First-principles data

Formula; Symmetry; System; measured; Theory; Result
scheelite-type lanthanum arsenate; -; -; -; r²SCAN; "shear modulus 52 GPa; Young's modulus 138 GPa"
Cu2Al2CrSe5; C2; -; -; r2SCAN+rVV10; net moment 0.40 μB per atom
BaTi2As2O; P4/mmm; -; -; r²SCAN; "density 5.47 g/cm³; energy above competing phases -33 meV/atom; cohesive energy 5.15 eV/atom; states at Fermi level 0.24 per eV per atom"
Mn3Ru3AlAs2; P-62m; -; -; r²SCAN; net moment 1.40 μB per atom
NaLu2TaO4F4; I-4; -; -; r²SCAN; "density 7.75 g/cm³; energy above competing phases 41 meV/atom; cohesive energy 6.41 eV/atom"
RbNbF6 (rubidium hexafluoroniobate); P4_2/mcm; -; -; r²SCAN; volume 18.4 Å³ per atom
CsVBr3; P6_3/mmc; transition: Néel; -; r2SCAN+U fit to orders; "Curie-Weiss temperature by the fit to orders -339 K; magnon bandwidth by the fit to orders 55 meV; magnon speed by the fit to orders 26.7 km/s"
ZrRu2; P63/mmc; -; -; PBE; energy of formation -0.37 eV per atom
Mg5Al2Po3Se5; Cm; -; -; r2SCAN+rVV10; volume 29.9 Å³ per atom
HgCdSe2; R3m; -; -; r2SCAN+rVV10; volume 28.7 Å³ per atom
NiSeI; P3m1; -; -; r2SCAN+rVV10; volume 22.5 Å³ per atom
Co2(PO4)F; I4_1/amd; -; -; r2SCAN+rVV10; net moment 0.00 μB per atom
Co5S4Br2; Pm; -; -; r2SCAN+rVV10; volume 19.9 Å³ per atom
Li2CoMnO4; P2/m; -; -; r2SCAN+U; energy of formation -1.92 eV per atom
CrO3; Cm; -; CrO3 (Ama2): density = 2.8 g/cm³, cohesive energy = 1733.6 kJ/mol (standard enthalpy of atomisation at 298 K); r2SCAN+rVV10; "density 3.30 g/cm³; energy above competing phases 110 meV/atom; cohesive energy 4.66 eV/atom"
Cs4InSbCl12; P4/mmm; -; -; r2SCAN+rVV10; volume 30.2 Å³ per atom